Ti₂TaOs (P4/mmm) by DFT-LDA (remark: doubtful: it includes the strain energy of another functional's geometry) -> ΔHf -0.33 eV/atom
HfTiCo2B6 (C2/m), at 10 GPa by r2SCAN meta-GGA -> mean density of states in a window of roughly ±0.4 eV centred on EF 0.218 states/eV per atom
W2Ru3Ni (Cm), -2.4% biaxial strain in the (100) plane by r2SCAN+SOC -> theoretical Eg 0.00 eV
RuN₃O₃I (P6₃mc) by HSE06+D3 -> theoretical Eg 1.92 eV
Mg3BN3 (P4/mmm), -2% biaxial strain in the (001) plane by DFT (PBEsol) -> median optical transition energy E_med 6.646 eV, energy difference ΔE with respect to the unstrained lattice 8.300 meV per atom, average in-plane stress (tensile positive) -6.365 GPa
In₆P₄SbAs (C222) by HSE06 hybrid DFT -> cell volume per atom 27.6 Å³ per atom
CuAg₅Sn₂ (Pm), -0.5% [001] uniaxial strain by r2SCAN meta-GGA -> cell volume per atom 18.1 Å³ per atom
Mn₃FeZn₂Al₂ (Fmmm) by DFT (PBEsol) -> theoretical Eg 0.00 eV
CoPd4Ga5 (P4/mmm) by MS-B86bl (remark: doubtful: it includes the strain energy of another functional's geometry) -> ΔHf -0.56 eV/atom
Ta₂GaC MAX phase by vdW-DF-C09 -> ΔHf -0.59 eV/atom
Y₅Ti₃N₈ (I4/mmm), C2/m atomic arrangement with 58% mixed pairs by r2SCAN+SOC (remark: doubtful: it includes the strain energy of another functional's geometry) -> ΔE vs. R-3m order 71.96 meV per atom
Co5CuAl4 (P4/mmm), at 5 GPa by r2SCAN+rVV10 -> mean density of states in a window of roughly ±0.2 eV centred on EF 0.546 states/eV per atom, spin polarisation of the electronic states near the Fermi level -53.40 %, highest spin magnetic moment among all atomic sites 0.958 μB